First-principles data

formula	space group	system	theory	remark	result	lab value
ordered CsI₁.₅Br₀.₅	Cm	-	GGA-PBEsol	-	elastic Debye temperature 72.77 K	-
AlP (001)	P4₂/mnm	3.9 Å thin film	PBEsol+D3(BJ)	-	ionization potential 6.2 eV	-
CsCuF₃	I4/mcm	neutral vacancy on the copper sublattice (VCu), 30 atoms/cell	mTASK	-	density of states within about 0.4 eV of the Fermi level 0.295 states/eV per atom	-
PrTeCl	P4/nmm	-	HSEsol	-	magnetic moment 0.7 μB/atom	-
Co₂Pd₂Ni₅ (100)	C2/m	15.4 Å thin film	GGA-PBEsol	-	work function 4.6 eV	-
TiCrN	P4/nmm	(100) surface, 7.3 Å film	PET-OMat-S (machine-learned potential)	-	surface energy 2.8 J/m2	-
NaP	-	(001) film, ~10 Å thick	vdW-DF	-	electron affinity 1.2 eV	-
Ni2AlP	P21/c	(010) surface, 13.6 Å film	r²SCAN	-	calculated band gap 0.0 eV	-
MoCrAs₃P	Cm	-	PET-OMat-S (machine-learned potential)	-	transverse speed of sound in a polycrystal 3.435 km/s; elastic Debye temperature 453.3 K	-
Ta₂BP (11-20)	P6₃/mmc	5.0 Å thin film	r²SCAN	-	surface energy 3.2 J/m2	-
L12 Co₃Pd (111)	-	8.3 Å thin film	v2-sregTM	-	density of states within about 0.2 eV of the Fermi level 0.906 states/eV per atom; spin polarisation near the Fermi level -70.84 %; largest spin moment on one atom 1.933 μB	-
CsBr2	I4/mmm	-	sX-LDA	-	calculated band gap 3.0 eV	-
Ni₅Si₂ (110)	Cccm	10.0 Å thin film	HSE03	-	work function 4.8 eV	-
Cd₄Zn₃S₆Se	R3m	neutral cadmium self-interstitial (Cdᵢ), 42-site supercell, all Δμ = 0 relative to the elemental phases	PBEsol+D3	doubtful: it includes the strain energy of another functional's geometry	formation energy 1.8 eV	-
CrRh (110)	P4/mmm	5.5 Å thin film	r²SCAN	-	density of states within about 0.2 eV of the Fermi level 1.267 states/eV per atom; spin polarisation near the Fermi level 50.87 %; largest spin moment on one atom 3.592 μB	-
WMo3Ru4	P-6m2	(11-20) surface, 6.9 Å film	r2SCAN+SOC	doubtful	density of states within about 0.2 eV of the Fermi level 1.105 states/eV per atom	-
Ba₂IrGaN	P4/mmm	-	LDA	-	formation energy -0.5 eV/atom	-
Ca₃Ag₂Zn (101)	P4/mmm	6.9 Å thin film	r²SCAN	-	mean distance to the nearest neighbour 3.020 Å; distance between the film's outermost nuclei 5.797 Å; shortest distance between two atoms 2.841 Å	-
In₄NP₃	Pmm2	neutral vacancy on the indium sublattice (VIn) (next to 1 N), 32-site supercell, all Δμ = 0 relative to the elemental phases	PET-OMat-S (machine-learned potential)	-	formation energy 4.0 eV	-
Co₆Cu (001)	C2/m	7.3 Å thin film	GGA-PBEsol	-	work function 4.5 eV	-
monoclinic WO₃	P2₁/c	-	LAK	-	calculated widest gap near the Fermi level 2.187 eV; calculated gap between filled and empty levels 2.187 eV	band gap = 2.7 eV
PoSe₃ (001)	Im-3m	8.8 Å thin film	r²SCAN	-	density of states within about 0.2 eV of the Fermi level 0.661 states/eV per atom	-
ordered InP₀.₅Sb₀.₅	P-1	neutral phosphorus-on-indium antisite defect (PIn) (next to 1 P and 4 Sb), 36 atoms/cell	r2SCAN+D4+SOC	-	density of states within about 0.4 eV of the Fermi level 0.266 states/eV per atom	-
LaHfRh₂ (110)	P4/mmm	4.6 Å thin film	r2SCAN+SOC	doubtful	density of states within about 0.2 eV of the Fermi level 0.644 states/eV per atom	-